Compound  Space group  Case  Theory  Heat of formation [eV per atom]
Sn₂HfTeSe₅  -  2D sheet  DFT-PBEsol  -0.6
In₃Al₅P₄As₄  P1, triclinic  -  DFT-r2SCAN  -0.6
TiAuCu2  P4/mmm  -  DFT-PBEsol  -0.1
1T-SnSSe  -  -  PBE+D3(BJ)  -0.5